r²SCAN run on orthorhombic SnInF5 (Immm) finished: bulk modulus = 67 GPa
r2SCAN+U shifted to the HSE06 gap run on triclinic Fe9P8O32 (P-1) finished: refractive index at 589 nm (at 34° from b) = 1.72, refractive index at 589 nm (at 29° from c) = 1.91, refractive index at 589 nm (at 61° from c) = 1.94
r²SCAN run on monoclinic Sn4Cu4Ho3 (C2/m) finished: permittivity at 633 nm (ε1) = 6.4, permittivity at 633 nm (ε2) = 18
r2SCAN+U run on monoclinic WTaCa2O6 (P21/c) finished: formation energy = -3.01 eV/atom
r²SCAN run on tetragonal Ru4Ce3Ge13 (P42mc) finished: field gradient Vzz (Ru) = 2.41 ×10²¹ V/m², field gradient's asymmetry (Ru) = 0.82, quadrupole coupling size (Ru) = 26.8 MHz, highest NQR line (Ru) = 7.31 MHz
r2SCAN+U+rVV10 run on monoclinic MnTl2Cl5 (Cm) finished: magnetisation = 0.21 T
r²SCAN run on hexagonal Sn3IrRu2Mg3 (P-62m) finished: width of hyperbolic range = 0.00 eV, mean interband ε2 from 800 to 2500 nm = 35
r²SCAN run on Zr2NbCu (P4/mmm) finished: permittivity at 633 nm (ε1) = -6.0, permittivity at 633 nm (ε2) = 19
r2SCAN+rVV10 run on tetragonal LaNaSe4 (P4/nbm) finished: energy above hull = 14 meV/atom, cohesive energy = 4.04 eV/atom, density = 5.16 g/cm³
r2SCAN+U run on tetragonal Nb2FeO6 (P42/mnm) finished: electron mass (in the ab plane) = 2.7 m_e, electron mass (along c) = 1.1 m_e
r²SCAN run on orthorhombic Ni4TiSc2Ge4 (Immm) finished: net magnetic moment = 0.04 μB/atom
r²SCAN run on HfZrIn (I4mm) finished: volume = 22.4 Å³/atom